First-principles data

Crystal  Case  Theory  Remark  Energy change from the bare film (per O added as a peroxide, taking up O2, negative if favorable) [eV]
vacuum-separated Hf0.5Zr0.5O2 (110) slab containing 6 cation planes and constructed from the tetragonal structure (space group P42/nmc)  alternating Hf/Zr planes, coverage of 2 O_ads (peroxo) per 26 Å² per side, indexed to a 3.6 × 3.6 × 5.2 Å cell  PBEsol on r2SCAN+rVV10 geometries  not checked against measurements; the bare film is only metastable; it may have no barrier to the lower form; only metastable  -0.161